Simulation summary

Within rVV10, C13H17Br2N5O2Pt in #2 is found to have a frequency of the lowest Γ-point optical mode (negative values denote imaginary frequencies) of 20.12 cm^-1.
Sn5Ag2 in #12 was studied in PET-OMat-S (machine-learned potential) (remark: doubtful), where its frequency of the lowest Γ-point optical mode (negative values denote imaginary frequencies) equals 18.71 cm^-1.
Within GGA-PBEsol, V4PbC2As in P-6m2 is found to have a frequency of the lowest Γ-point optical mode (negative values denote imaginary frequencies) of 61.57 cm^-1.
Within PET-MAD-S 1.6+D3(BJ) (machine-learned potential), Na2K2PoS in #129 is found to have a frequency of the lowest Γ-point optical mode (negative values denote imaginary frequencies) of 31.81 cm^-1.
Pb5MgSe3Te3 in P3m1 was studied in MACE-MPA-0 (machine-learned potential), where its frequency of the lowest Γ-point optical mode (negative values denote imaginary frequencies) equals 23.87 cm^-1.
Within PET-OMat-S (machine-learned potential), DyCu2Sn2 in I4/mmm is found to have a frequency of the lowest Γ-point optical mode (negative values denote imaginary frequencies) of -29.20 cm^-1.
InAl2B2BiSb4 in #44 was studied in MACE-MPA-0 (machine-learned potential), where its frequency of the lowest Γ-point optical mode (negative values denote imaginary frequencies) equals 21.66 cm^-1.
Within rev-vdW-DF2, ZrNAt in #59 is found to have a frequency of the lowest Γ-point optical mode (negative values denote imaginary frequencies) of 29.02 cm^-1.
Within MACE-MPA-0 (machine-learned potential), SrCa4Mg in P4/mmm is found to have a frequency of the lowest Γ-point optical mode (negative values denote imaginary frequencies) of 55.41 cm^-1.
Within MACE-MPA-0 (machine-learned potential), Co7Ge in #25 is found to have a frequency of the lowest Γ-point optical mode (negative values denote imaginary frequencies) of 110.2 cm^-1.
Within GGA-PBEsol, barium titanium sulfide (BaTiS3) in #156 is found to have a frequency of the lowest Γ-point optical mode (negative values denote imaginary frequencies) of 96.80 cm^-1.
Within BEEF-vdW, Zn3MgPo4 in #215 is found to have a frequency of the lowest Γ-point optical mode (negative values denote imaginary frequencies) of -47.11 cm^-1.
BiGaIr2Nb2 in #122 was studied in HSE12s, where its frequency of the lowest Γ-point optical mode (negative values denote imaginary frequencies) equals 87.88 cm^-1.
Cu3SbS4 in #215 was studied in MACE-MPA-0 (machine-learned potential), where its frequency of the lowest Γ-point optical mode (negative values denote imaginary frequencies) equals 71.11 cm^-1.
CoPuC2 in #38 (+2.25% (001) biaxial strain, out-of-plane dimension fixed) was studied in CHGNet 0.3.0 (machine-learned potential), where its frequency of the lowest Γ-point optical mode (negative values denote imaginary frequencies) equals 116.8 cm^-1.
dolomite MgCaC2O6 in #148 (+1.6% uniaxial deformation along [11-20]) was studied in r2SCAN meta-GGA, where its frequency of the lowest Γ-point optical mode (negative values denote imaginary frequencies) equals 150.1 cm^-1, its mean clamped-ion dielectric constant equals 2.655 and its zero-frequency electronic refractive index (directional average) equals 1.629. In the lab, unstrained MgCaC2O6 (dolomite, R-3) shows a refractive index of 1.626 (single crystal, at 589 nm, mean of the principal indices).
SrPdTe in I41md was studied in PET-OMat-S (machine-learned potential), where its frequency of the lowest Γ-point optical mode (negative values denote imaginary frequencies) equals 41.39 cm^-1.
C28H22O2S4 in #14 (under an applied pressure of 3 GPa) was studied in r2SCAN+D3(BJ), where its frequency of the lowest Γ-point optical mode (negative values denote imaginary frequencies) equals 12.91 cm^-1.
Within PET-MAD-S 1.6 (machine-learned potential), Ga5As2Bi3 in I-4m2 is found to have a frequency of the lowest Γ-point optical mode (negative values denote imaginary frequencies) of 40.71 cm^-1.
Within PET-OMAD-S (machine-learned potential), Nb7Ta2 in #12 is found to have a frequency of the lowest Γ-point optical mode (negative values denote imaginary frequencies) of 76.88 cm^-1.
Within SevenNet-l3i5+D3(BJ) (machine-learned potential), β-indium monoselenide in #194 is found to have a frequency of the lowest Γ-point optical mode (negative values denote imaginary frequencies) of 16.91 cm^-1.
Within rVV10, C8H5ClN4 in P-1 (at 4.5 GPa) is found to have a frequency of the lowest Γ-point optical mode (negative values denote imaginary frequencies) of 41.98 cm^-1.
Bi2SiN2O2 in #164 was studied in GGA-PBEsol, where its frequency of the lowest Γ-point optical mode (negative values denote imaginary frequencies) equals 62.99 cm^-1, its strong optical absorption onset E_onset at 10 μm⁻¹ equals 2.043 eV, its reflectance at 589 nm equals 29.76 %, its refractive index at 589 nm equals 3.303, its imaginary part of the refractive index at 589 nm equals 0.542 and its refractive index at 193 nm equals 1.801.
Within r2SCAN meta-GGA, Ta3V4 in I4/mmm is found to have a frequency of the lowest Γ-point optical mode (negative values denote imaginary frequencies) of 42.93 cm^-1.
Within PET-OMat-S (machine-learned potential), ZnCoZr2 in #123 (remark: not the ground state) is found to have a frequency of the lowest Γ-point optical mode (negative values denote imaginary frequencies) of 97.09 cm^-1.
Co2PtCu2Al3 in Pmm2 was studied in MACE-MPA-0 (machine-learned potential), where its frequency of the lowest Γ-point optical mode (negative values denote imaginary frequencies) equals 37.02 cm^-1.
CdHgSeTe in #160 was studied in GGA-PBEsol, where its frequency of the lowest Γ-point optical mode (negative values denote imaginary frequencies) equals 22.96 cm^-1.
Within PET-MAD-S 1.6 (machine-learned potential), Nb2VAu2 in I4/mmm is found to have a frequency of the lowest Γ-point optical mode (negative values denote imaginary frequencies) of 86.75 cm^-1.
Within rVV10, C4H12Br4CuN2 in #15 (under an applied pressure of 9 GPa) (remark: doubtful: the cell isn't fully relaxed) is found to have a frequency of the lowest Γ-point optical mode (negative values denote imaginary frequencies) of 41.25 cm^-1.
Within WC, InBa2 in #189 is found to have a frequency of the lowest Γ-point optical mode (negative values denote imaginary frequencies) of 43.28 cm^-1.
AgNi7 in #42 was studied in PET-OMat-S (machine-learned potential), where its frequency of the lowest Γ-point optical mode (negative values denote imaginary frequencies) equals 97.75 cm^-1.
Within rVV10, Sn3VSSe7 in #156 is found to have a frequency of the lowest Γ-point optical mode (negative values denote imaginary frequencies) of -67.43 cm^-1.